Calculated properties

Tl₂CeAg₂Te₄ (space group C2/m)
functional: r2SCAN+rVV10
E_f: -0.67 eV per atom